Crystal & System & Theory & Remark & Cl 2p3/2 core ionization energy (relative to the vacuum level of the surface with no adsorbate, calibrated using one experimental peak) [eV] \\
\hline
clean (0001) surface of hexagonal La2O3 & Cl atom (bonded to Hf, and to La of the surface; one of 2 alike) of intact adsorbed HfCl4, surface coverage 0.83 nm⁻² & HSE06 ΔSCF on r2SCAN+rVV10 geometries & its lab check passed, but had no case like this; a little less sure, as it converged slowly & 203.53 \\